Computed values

formula; space group; system; experiment; method; remark; result
Ru₂Co; C2/c; in the unit cell of Ru₂Rh; -; DFT-LDA; -; "electronic density of states near the Fermi level (within about 0.2 eV) 1.165 states/eV per atom; spin polarization near E_F -7.06 %"
1T-HfSe₂; P-3m1; sheared by +0.75% between the [11-20] and [0001] axes; unstrained HfSe2 (P-3m1): band gap = 1.13 eV; B3PW91; doubtful: the step to a band edge, which was taken from another method's bands, may not hold here; calculated energy band gap 1.43 eV
ST12 Ge; -; -; -; r2SCAN meta-GGA; doubtful: it includes the strain energy of another functional's geometry; E − E(P63/mmc) 174.4 meV/atom
SiZrO4; R-3m; -; -; DFT (PBE); -; calculated smallest valence-to-conduction band gap at the same k-point 1.506 eV
1T-TaS2; P-3m1; at 2 GPa; -; DFT-LDA; -; lowest zone-center optical phonon frequency (negative if imaginary) 239.2 cm⁻¹
Pd₄GeSi₃; Pm; -; -; DFT (PBEsol); -; electronic density of states near the Fermi level (within about 0.2 eV) 0.238 states/eV per atom
TiSnS4; -; sheet, on the lattice of ZrSnS4; -; RPBE; -; calculated energy band gap 0.22 eV
Tl₃Br₂I; P-6m2; uniaxially strained by +1% along [0001]; -; AM05; -; "relative permittivity ε_r (electronic contribution, averaged over directions) 5.484; polarization-averaged long-wavelength refractive index 2.342"
Ti₂NbN₃; I4/mmm; -; -; LAK; -; calculated energy band gap 0.00 eV
Al₇P₂As₅; R3m; (0001)-plane biaxial strain: -0.5%; -; DFT (PBE); -; m_h* (harmonic average over directions) 0.277 m0
BaSb₂O₆; P-31m; (0001)-plane biaxial strain: +0.8%; -; DFT (PBEsol); -; (0001) out-of-plane strain -0.776 %
rutile HfO₂; -; (001)-plane biaxial strain: -1.5%; unstrained HfO2 (phase not stated): smallest direct gap = 5.9 eV; GW (G0W0 from PBE); -; calculated smallest valence-to-conduction band gap at the same k-point 5.506 eV
GeSi₃O₈; Immm; (010)-plane biaxial strain: +3%; -; DFT (PBEsol); -; lowest zone-center optical phonon frequency (negative if imaginary) 195.5 cm⁻¹
ZrSnS4; -; sheet, +0.75% uniaxial strain in its plane, at right angles to a shortest lattice vector; -; DFT (PBEsol); -; in-plane lateral strain -0.135 %
Zn₅S₄Se; R3m; -; -; Stillinger-Weber (force field); -; "shear modulus (VRH average) 27.09 GPa; isotropic Young's modulus in the Voigt–Reuss–Hill (VRH) scheme 73.29 GPa; single-crystal elastic constant C11 118.4 GPa; single-crystal elastic constant C12 63.25 GPa; single-crystal elastic constant C13 63.37 GPa; single-crystal elastic constant C33 129.9 GPa"
Al₃As₂Sb; P3m1; -; -; HSE06@PBE; -; calculated smallest valence-to-conduction band gap at the same k-point 1.386 eV